Computed values

Calculations on orthorhombic Sc3Pd4Al4 (space group Immm) with r²SCAN yield a volume-normalized absorption cross section of a small nanosphere in water (400–700 nm) of 21 μm²/μm³ and a volume-normalized absorption cross section of a small nanosphere in water (700–1350 nm) of 5.1 μm²/μm³.
With r2SCAN+rVV10, we obtain for tetragonal NiTh5Se4 (space group I4/m) a volume-normalized absorption cross section of a small nanosphere in water (400–700 nm) of 26 μm²/μm³ and a volume-normalized absorption cross section of a small nanosphere in water (700–1350 nm) of 6.7 μm²/μm³.
Calculations on Ni4Zn3Ga (space group Pmma) with r²SCAN yield a volume-normalized absorption cross section of a small nanosphere in water (400–700 nm) of 26 μm²/μm³ and a volume-normalized absorption cross section of a small nanosphere in water (700–1350 nm) of 5.7 μm²/μm³.
With r²SCAN, we obtain for TiNb2Pd (space group P4mm) a volume-normalized absorption cross section of a small nanosphere in water (400–700 nm) of 13 μm²/μm³ and a volume-normalized absorption cross section of a small nanosphere in water (700–1350 nm) of 3.2 μm²/μm³.